Crystal & Space group & System & Functional & Interatomic distance of the most elongated B-N neighbor pair at 0% applied shear strain [angstrom] & Interatomic distance of the most elongated B-N neighbor pair at 1.4% applied shear strain [angstrom] & Interatomic distance of the most elongated B-N neighbor pair at 3.5% applied shear strain [angstrom] & Interatomic distance of the most elongated B-N neighbor pair at 5.2% applied shear strain [angstrom] & Interatomic distance of the most elongated B-N neighbor pair at 6.1% applied shear strain [angstrom] & Interatomic distance of the most elongated B-N neighbor pair at 7% applied shear strain [angstrom] \\
\hline
BN & P63/mmc & layered hexagonal structure, in shear on (0001) along [1-100], other stresses relaxed & r2SCAN+rVV10 & 1.443 & 1.443 & 1.443 & 1.443 & 1.443 & 1.443 \\